DFT results

As2HLiSr3 (Pnma) was studied in r2SCAN, where its bulk over shear modulus equals 1.29, its longitudinal sound speed equals 4.54 km/s, its transverse sound speed equals 2.80 km/s, its mean sound speed equals 3.09 km/s, its Debye temperature equals 318 K and its minimum lattice thermal conductivity equals 0.67 W/(m K).
Within r²SCAN+U, Al4Cr2O9 (P-3c1) is found to have a bulk over shear modulus of 1.63, a longitudinal sound speed of 10.1 km/s, a transverse sound speed of 5.87 km/s, a mean sound speed of 6.52 km/s, a Debye temperature of 936 K and a minimum lattice thermal conductivity of 2.8 W/(m K).
Within r²SCAN+rVV10, GeSn2Te3 (P-3m1) is found to have a bulk over shear modulus of 1.36, a longitudinal sound speed of 3.90 km/s, a transverse sound speed of 2.38 km/s, a mean sound speed of 2.63 km/s, a Debye temperature of 252 K and a minimum lattice thermal conductivity of 0.50 W/(m K).
Within r2SCAN, N4ScYZr2 (Imma) (remark: metallic, and in good metals electrons carry most of the heat) is found to have a bulk over shear modulus of 1.38, a longitudinal sound speed of 8.45 km/s, a transverse sound speed of 5.13 km/s, a mean sound speed of 5.67 km/s, a Debye temperature of 728 K and a minimum lattice thermal conductivity of 1.9 W/(m K).
Within r2SCAN, Ca2Pd2Sn (Fdd2) (remark: metallic, and in good metals electrons carry most of the heat) is found to have a bulk over shear modulus of 2.60, a longitudinal sound speed of 3.93 km/s, a transverse sound speed of 1.98 km/s, a mean sound speed of 2.22 km/s, a Debye temperature of 232 K and a minimum lattice thermal conductivity of 0.54 W/(m K).
C2Cr5 (C2/c) was studied in r2SCAN (remark: metallic, and in good metals electrons carry most of the heat), where its bulk over shear modulus equals 1.25, its longitudinal sound speed equals 7.10 km/s, its transverse sound speed equals 4.41 km/s, its mean sound speed equals 4.86 km/s, its Debye temperature equals 679 K and its minimum lattice thermal conductivity equals 2.0 W/(m K).
Within r2SCAN, Nb6Mo (C2/m) (remark: metallic, and in good metals electrons carry most of the heat) is found to have a bulk over shear modulus of 6.62, a longitudinal sound speed of 5.03 km/s, a transverse sound speed of 1.78 km/s, a mean sound speed of 2.03 km/s, a Debye temperature of 232 K and a minimum lattice thermal conductivity of 0.71 W/(m K).
Bi5La3Ti (P6_3/mcm) was studied in r²SCAN+rVV10 (remark: metallic, and in good metals electrons carry most of the heat), where its bulk over shear modulus equals 1.87, its longitudinal sound speed equals 3.30 km/s, its transverse sound speed equals 1.84 km/s, its mean sound speed equals 2.05 km/s, its Debye temperature equals 198 K and its minimum lattice thermal conductivity equals 0.41 W/(m K).